| crystal | system | functional | remark | result |
|---|---|---|---|---|
| α-cristobalite SiO2(101) with 4.9 single silanols per nm² | surface O atom (bonded to Si, and to Al of the adsorbate; 0.3 Å below the adsorbate-free surface's top heavy atom) beside the adsorbed product of the step O-AlEt2* + O3 → O-AlEt(OOOEt)* (earlier: AlEt3 monomer binds at O-H and loses Et as C2H6), coverage 0.61 per nm² | HSE06 ΔSCF on r²SCAN+rVV10 geometries | its lab check passed, but had no case like this; the product may have lower forms | core-level O 1s binding energy (from the vacuum level of the adsorbate-free surface, calibrated to one measured line) 536.67 eV; core-level O 1s binding-energy shift (relative to the substrate's own line) -1.28 eV |
| amorphous Al2O3 between TaN(001) electrodes with 4.8 more O per nm² | added O atom (bonded to 1 Ta at 1.77 Å and 1 Al at 1.91 Å with an angle of 168°; 2.0 Å into the amorphous Al2O3 from the electrode's outer plane) at interstitial O (2.0 Å into the amorphous Al2O3 from the electrode's outer plane) in a stack | LAK ΔSCF on r²SCAN geometries | atoms' shifts narrowly missed their lab check; one small model of the interface; the stack has a lower, rebuilt form; includes a wider rearrangement of the stack; atoms move off their sites; the oxide's binding energies are probably too high | core-level O 1s binding energy (from the Fermi level, calibrated to one measured line) 530.45 eV |
| hydroxyl-covered hexagonal La2O3(0001) bearing 10.0 OH groups per square nanometer | surface O atom (bonded to 2 H and 2 La; donating an H bond to O; 0.1 Å above the adsorbate-free surface's top heavy atom) beside reacted SiMe3Cl (split into C3H9Si (on O) and Cl (on La)), surface coverage 0.83 nm⁻² | PBEsol ΔSCF on r²SCAN+rVV10 geometries | its lab check passed, but had no case like this; one of several forms of this termination; the surface is metastable, as it has a lower form; other products may be lower; a little less sure, as it converged slowly | core-level O 1s binding energy (from the vacuum level of the adsorbate-free surface, calibrated to one measured line) 536.69 eV |
| OH-terminated m-HfO2(-111) (terminal OH: 2.3 nm⁻², bridging OH: 2.3 nm⁻²) | surface O atom (bonded to Hf, and to W of the adsorbate; 0.2 Å above the adsorbate-free surface's top heavy atom) beside reacted WCl6 (split into Cl5W (on Hf and O) and Cl (on Hf)), surface coverage 0.76 nm⁻² | PBEsol ΔSCF on r²SCAN+rVV10 geometries | its lab check passed, but had no case like this; other products may be lower; less sure, as electrons probably drifted into a level that the hole pulls down | core-level O 1s binding energy (from the vacuum level of the adsorbate-free surface, calibrated to one measured line) 536.62 eV; core-level O 1s binding-energy shift (relative to the substrate's own line) 1.27 eV |